Computed values

Q: What does DFT (r2SCAN) give for orthorhombic Sr2CuS3 (Immm)?
A: The λ_dip (reflectance) is 670 nm and the reflectivity at the bottom of the spectral dip is 14 %.

Task: estimate the r2SCAN+rVV10 result for rhombohedral Sr2NiGe (R3m).
Answer: λ_dip (reflectance) 560 nm and reflectivity at the bottom of the spectral dip 36 %

Task: estimate the r2SCAN+rVV10 result for monoclinic GaZr2Te4 (P2/m).
Answer: λ_dip (reflectance) 500 nm and reflectivity at the bottom of the spectral dip 27 %

Q: What does DFT (r2SCAN) give for tetragonal CaLaS2 (P4/mmm)?
A: The λ_dip (reflectance) is 440 nm and the reflectivity at the bottom of the spectral dip is 7 %.

Q: What does DFT (r2SCAN) give for orthorhombic Zr3IrS (Cmcm)?
A: The λ_dip (reflectance) is 420 nm and the reflectivity at the bottom of the spectral dip is 39 %.

Q: What does DFT (r2SCAN) give for orthorhombic NbIr6Zn5 (Cmmm)?
A: The λ_dip (reflectance) is 670 nm and the reflectivity at the bottom of the spectral dip is 48 %.

Q: What does DFT (r2SCAN) give for monoclinic Y6BiAs2S3 (C2/m)?
A: The λ_dip (reflectance) is 710 nm and the reflectivity at the bottom of the spectral dip is 18 %.

Task: estimate the r2SCAN+U result for cubic RbNi2F6 (Fd-3m).
Answer: λ_dip (reflectance) 680 nm and reflectivity at the bottom of the spectral dip 0.0 %

Q: What does DFT (r2SCAN) give for SrScAu2Ga2 (P-3m1)?
A: The λ_dip (reflectance) is 450 nm and the reflectivity at the bottom of the spectral dip is 44 %.

Q: What does DFT (r2SCAN) give for tetragonal VMoIr2 (P4/mmm)?
A: The λ_dip (reflectance) is 690 nm and the reflectivity at the bottom of the spectral dip is 59 %.

Q: What does DFT (r2SCAN) give for ScRu2Sn (Fm-3m)?
A: The λ_dip (reflectance) is 480 nm and the reflectivity at the bottom of the spectral dip is 31 %.

Q: What does DFT (r2SCAN) give for hexagonal Zr2PdPtAl2 (P-6m2)?
A: The λ_dip (reflectance) is 530 nm and the reflectivity at the bottom of the spectral dip is 49 %.

Task: estimate the DFT (r2SCAN) result for tetragonal Ca2Ag3GaAl4 (P-4m2).
Answer: λ_dip (reflectance) 440 nm and reflectivity at the bottom of the spectral dip 50 %

Task: estimate the DFT (r2SCAN) result for tetragonal Ca2NiPd3As4 (P-4m2).
Answer: λ_dip (reflectance) 440 nm and reflectivity at the bottom of the spectral dip 30 %

Q: What does DFT (r2SCAN) give for orthorhombic La3Ni2Rh2Si4 (Immm)?
A: The λ_dip (reflectance) is 550 nm and the reflectivity at the bottom of the spectral dip is 42 %.

Task: estimate the DFT (r2SCAN) result for TiAg3Zn12 (P4/mmm).
Answer: λ_dip (reflectance) 660 nm and reflectivity at the bottom of the spectral dip 71 %

Task: estimate the DFT (r2SCAN) result for orthorhombic TmCoGe2 (Cmcm).
Answer: λ_dip (reflectance) 520 nm and reflectivity at the bottom of the spectral dip 37 %

Task: estimate the DFT (r2SCAN) result for Pt2SbAs (P3m1).
Answer: λ_dip (reflectance) 690 nm and reflectivity at the bottom of the spectral dip 57 %

Q: What does DFT (r2SCAN) give for cubic TiCoNiIn (F-43m)?
A: The λ_dip (reflectance) is 550 nm and the reflectivity at the bottom of the spectral dip is 39 %.

Q: What does DFT (r2SCAN) give for CoAl2 (Fd-3m)?
A: The λ_dip (reflectance) is 410 nm and the reflectivity at the bottom of the spectral dip is 40 %.

Q: What does DFT (r2SCAN) give for orthorhombic LaNiZnGa2 (Imm2)?
A: The λ_dip (reflectance) is 550 nm and the reflectivity at the bottom of the spectral dip is 50 %.

Q: What does DFT (r2SCAN) give for rock-salt TiC (Fm-3m)?
A: The λ_dip (reflectance) is 480 nm and the reflectivity at the bottom of the spectral dip is 45 %.

Task: estimate the DFT (r2SCAN) result for Ca6Al2Bi (Immm).
Answer: λ_dip (reflectance) 610 nm and reflectivity at the bottom of the spectral dip 48 %

Q: What does DFT (r2SCAN) give for tetragonal ordered LaGa0.8Al0.2 (P4/mmm)?
A: The λ_dip (reflectance) is 620 nm and the reflectivity at the bottom of the spectral dip is 57 %.